Calculated properties

We ran PW6B95-D3(BJ)//ωB97X-D3(BJ) on the gas-phase ligand exchange ScCp2Cl + AlCl3 → ScCpCl2 + AlCpCl2 (remark: not checked against measurements) and found that its enthalpy of reaction at 298 K is 47.8 kJ/mol.

When Ga(C2H5)2I + HI → Ga(C2H5)I2 + C2H6 (gas-phase protonolysis) is calculated with PBE0-D3(BJ)//ωB97X-D3(BJ), the enthalpy of reaction at 298 K is -144.5 kJ/mol.